Simulation summary

| crystal | symmetry | case | method | result |
|---|---|---|---|---|
| ScHf3C2Te2 | P-6m2 | - | MS2 | density of states within about 0.4 eV of the Fermi energy 0.318 states/eV per atom |
| Mn2PtPdNi2 | P4/mmm, No. 123 | at p = 2 GPa | LDA (VWN) | density of states within about 0.2 eV of the Fermi energy 1.228 states/eV per atom; spin polarisation near the Fermi level -7.24 %; max. atomic spin moment ms 3.362 μ_B |
| Co2PdNi2 | C2/m | - | EAM (force field) | incompressibility 163 GPa |
| L10 NiFe | P4/mmm, No. 123 | strained +2.25% in shear between [100] and [001] | PET-OMat-S (machine-learned potential) | strain energy 2.155 meV atom⁻¹; shear stress τ 2.740 GPa |